| Compound | Symmetry | Case | Functional | Result |
|---|---|---|---|---|
| Ga3As2Sb | Cm | - | r2SCAN | lattice parameter a 13.63 Å; b lattice parameter 4.124 Å; c 11.63 Å |
| Ni3IrSi4 | Pm | Al_Si defect (site 2 of 4), doped with 6.25% aluminum | PBEsol | lattice parameter a 5.217 Å; b lattice parameter 3.335 Å; c 5.758 Å; average distance from the impurity site to the 8 nearest atoms 2.505 Å; atomic volume change ΔΩ/Ω_0 0.333 % |